At the PBE level, CdZnH2F2 (Cmmm) (remark: doubtful) shows a hole mass (harmonic mean over directions) of 0.619 m_e. At the r2SCAN level, SiGeO4 (P21/c) shows a hole mass (harmonic mean over directions) of 1.282 m_e.